First-principles data

compound & space group & case & method & remark & ΔE_sub [eV] \\
\hline
A15 W3Si & Pm-3n & Zn substituting for Si, 1 in 8 & r²SCAN-L & doubtful: it includes the strain energy of another functional's geometry & 0.4 \\